DFT results

Zn₃Mg₂S₄Te (R3m), (112̄0) face, slab thickness = 7.9 Å / r2SCAN+rVV10 / calculated min. direct gap: 2.607 eV
GaCu₂AsSe₄ (I4̄2m), (100) face, slab thickness = 5.7 Å / r2SCAN meta-GGA / surface energy γ: 0.47 J/m²